Q: What does PET-OMat-S (machine-learned potential) give for Ag2Au6InSb (space group C2)?
A: The volume per atom is 19 Å^3/atom.

Q: What does TM give for GeOs (space group P2<sub>1</sub>3)?
A: The volume per atom is 14 Å^3/atom.

Task: estimate the r²SCAN result for Au<sub>2</sub>Ga<sub>2</sub>HfLa(11-20) (space group P-6m2) (4.4 Å film).
Answer: average nearest-neighbor distance 2.838 Å, separation of the film's two opposite outermost atomic planes 2.711 Å and smallest interatomic separation 2.750 Å

Q: What does r2SCAN+rVV10 give for Cr<sub>8</sub>W(110) (space group I4/mmm) (12.1 Å film)?
A: The workfunction is 4.9 eV.